r²SCAN on r²SCAN+rVV10 geometries predicts that one NH3 molecule in vitreous TiSi$_{2}$O$_{6}$ (remark: not checked against measurements; a learned potential made the glass; in some cells counted from a lower form of the glass) has an E(host + gas) − E(host) − E(free gas) at the most stable site (median of 5 cells) of -1.01 eV.
r²SCAN+rVV10 predicts that one H2 molecule in vitreous GeO$_{2}$ (remark: not checked against measurements; a learned potential made the glass) has an E(host + gas) − E(host) − E(free gas) at the most stable site (median of 5 cells) of -0.15 eV and a solution energy E$_{sol}$ including ZPE at the lowest-energy site (vs. the free gas, negative = bound, median of 5 cells) of -0.07 eV.
rev-vdW-DF2 on r²SCAN+rVV10 geometries predicts that one Ne atom in amorphous HfAl2O5 (remark: not checked against measurements; a learned potential made the glass) has an E(host + gas) − E(host) − E(free gas) at the most stable site (median of 5 cells) of 0.70 eV.
PBE0-D3(BJ) on r²SCAN+rVV10 geometries predicts that one He atom in amorphous Na2Si2O5 (remark: not checked against measurements; a learned potential made the glass) has an E(host + gas) − E(host) − E(free gas) at the most stable site (median of 5 cells) of -0.02 eV.